formula	symmetry	system	functional	theoretical band gap [eV]
LiRh2In	Fm-3m	-	HISS	0.00
IrAl5	Pmmm	+2.4% biaxial strain in the (010) plane, other dimensions held	MS2	0.00
InAl4GaN6	Cm	-	HSE12s	4.26
Na2NiSnTe4	I-4	-	HISS+SOC	1.07
AgIn2AlF6	Fm-3m	-	MS2	2.88
RbYSnBr6	P312	-	HSE03	4.12
ZrAu2In	Pmmm	-	DFT (LDA)	0.00
Ge2Bi2S5	P-3m1	-	DFT-HSE06	0.99